{"formula": "HgTh(AsO4)2", "sg": "I-4", "xc": "r²SCAN+rVV10", "electron effective mass [m_0]": 0.37}
{"formula": "Sr3Rh8B6", "sg": "Fmmm", "xc": "r2SCAN", "E_f [eV/atom]": -0.63}
{"formula": "CdRh2S4", "sg": "Fd-3m", "xc": "HSE06", "computed direct gap E_g^dir [eV]": 2.13}
{"formula": "NbCu2P2", "sg": "P-3m1", "xc": "LDA", "total magnetic moment per atom [μB/atom]": 0.00}
{"formula": "ZrZn2Al", "sg": "P4/mmm", "xc": "r2SCAN", "cell volume per atom [Å³ per atom]": 16.5}
{"formula": "TlAl3P2S2", "sg": "I-4m2", "case": "(001) face", "xc": "band alignment in G0W0 (on r²SCAN's bands)", "G0W0 ionization potential [eV]": 5.03, "G0W0 electron affinity [eV]": 2.04}
{"formula": "H|Ge1Si1|Br at −2% strain with 5×10¹² electrons per cm²", "xc": "r2SCAN", "band gap change due to the Stark effect [meV]": 36}
{"formula": "SmMg2Si2", "sg": "P4/mmm", "xc": "r2SCAN", "E_f [eV/atom]": -0.47}